DFT results

According to r2SCAN, Al_Ta substitutional defect in amorphous TaC (avg. over sites) (remark: a learned potential made the glass) has a net Bader charge of Al of 2.06 e, a V_B(Al) of 6.2 Å3, a local magnetic moment of Al of 0.0 μ_B and a NN distance around Al of 2.09 Å.

According to r2SCAN, an extra Al atom in amorphous TiN (relaxed from the largest voids, mean over sites) (remark: a learned potential made the glass) has a Bader charge of Al at the transition state of the easiest hop of 2.03 e, a volume assigned to aluminum by Bader partitioning at the transition state of the lowest-activation-energy hop of 5.9 Å3, a local magnetic moment of Al at the transition state of the lowest-barrier jump of 0.0 μ_B and a closest-atom distance from Al at the transition state of the lowest-barrier diffusion hop of 1.86 Å.

According to r2SCAN, an extra Al atom in hydrogenated amorphous silicon carbonitride (SiCN:H) with 39% H (charge +1, mean over cells) (remark: the glass is a bond-switching model) has a Bader charge of Al at the start of migration of 2.44 e, a net spin moment at the start of migration of 0 μ_B, a closest-atom distance from Al at the starting site for migration of 1.63 Å and an initial-state strain energy of the glass matrix for migration of 5.88 eV.

At the r2SCAN on r2SCAN+rVV10 geometries level, a surface Al atom (bonded to 3 N, and to Cl of the adsorbate; 0.1 Å above the adsorbate-free surface's top heavy atom) beside the adsorbed product of the step MoO2Cl2 → MoO2Cl* + Cl* on AlN(101̄0) (clean surface) (adsorption density 1.08 nm⁻²) (remark: the product may have lower forms) shows an atoms-in-molecules (AIM) charge on Al in the ground state of 2.40 e and a Bader charge on core-ionised Al, counting the hole's positive charge of 2.65 e.

According to r2SCAN on r2SCAN+rVV10 geometries, an Al atom (in AlCl; bonded to Cl, and to 3 Co of the surface) of reacted AlCl3 (split into AlCl (on Co) and 2 × Cl (on Co)) on Co(0001) (clean surface) (adsorption density 1.19 nm⁻²) (remark: other products may be lower) has an atoms-in-molecules (AIM) charge on Al in the ground state of 1.70 e, a Bader charge on core-ionised Al, counting the hole's positive charge of 0.75 e and a number of electrons gained by the adsorbate on core-hole formation from Bader analysis, which overestimates the charge transfer of 1.83.

According to r2SCAN on r2SCAN+rVV10 geometries, a surface Al atom (bonded to 6 Ru and 2 Al, and to O of the adsorbate; 0.1 Å above the adsorbate-free surface's top heavy atom) beside intact adsorbed hexafluoroacetylacetone (enol) on RuAl(110) (clean surface) (adsorption density 1.00 nm⁻²) has an atoms-in-molecules (AIM) charge on Al in the ground state of 1.97 e and a Bader charge on core-ionised Al, counting the hole's positive charge of 0.81 e.

At the r2SCAN level, Cl on O's site next to N on O's site in α-Al2O3 (R-3c) (charge +2) shows a net Bader charge of one aluminum atom located 2.7 Å from the centre of the defect of 2.50 e, a net Bader charge of one aluminum atom located 2.8 Å from the centre of the defect of 2.49 e, a net Bader charge of one oxygen atom located 3.0 Å from the centre of the defect of -1.67 e, a net Bader charge of one oxygen atom located 3.1 Å from the centre of the defect of -1.68 e, an average partial charge from Bader analysis of 2 oxygen atoms 3.2 Å away from the defect center of -1.67 e and a net Bader charge of one oxygen atom located 3.3 Å from the centre of the defect of -1.67 e.

At the r2SCAN+rVV10 level, one Al atom on free-standing monolayer 1H-WS2 with one W vacancy (where it lands) shows a net Bader charge of Al of 2.39 e and a shortest Al-S distance of 2.41 Å.